Simulation summary

| crystal | case | method | remark | result |
|---|---|---|---|---|
| single-silanol-terminated (101) surface of α-cristobalite SiO2 with a hydroxyl density of 4.9 nm⁻² | etch step (*O)2SiF2 + SF4(g) → (*O)SiF3 + *OSF3 (SF4 breaking the Si-O back bond; once the site has reacted with 1 HF), computational cell spanning 1.63 nm² in the surface plane | rev-vdW-DF2//r²SCAN+rVV10 | r2SCAN+rVV10 missed its lab check on barriers | activation barrier (from the adsorbed state) 1.22 eV; transition-state energy (relative to the separated reactants) 0.74 eV; reverse barrier 0.25 eV; overall barrier (largest rise from any state to a later one) 1.22 eV |
| H-covered Si(100)-(2×1) at 1 ML (one H per dimer atom) | reaction Si-H* + HfCp(NMe2)3 → Si-Hf(C5H5)(NMe2)2* + HNMe2 (ligand exchange on a hydrogen-ended surface), cell cross-section 1.18 nm² parallel to the surface | r²SCAN+rVV10 | not checked against measurements | activation barrier (from the adsorbed state) 0.57 eV; transition-state energy (relative to the separated reactants) -0.09 eV; reverse barrier (from the adsorbed products) 0.43 eV; overall barrier (largest rise from any state to a later one, desorption included) 0.57 eV |